First-principles data

Within r2SCAN ΔSCF, an O atom (neighbours Ga at 1.83 Å (which has 4 O), Ga at 1.84 Å (4 O), Ga at 1.95 Å (5 O)) in non-crystalline In-Ga oxide of metal composition In:Ga = 1:5 (defect-free quenched configuration #7) (remark: not checked against measurements; a learned potential made the glass) is found to have an O 1s binding energy relative to the average for oxygen in the defect-free film of 0.46 eV.